Compound; Symmetry; Case; Method; Ionisation energy [eV]
Ge1 S2 (001); I-42d; a half-occupied layer of Ge termination above 2 S, from the bulk band edges; DFT-r2SCAN; 6.84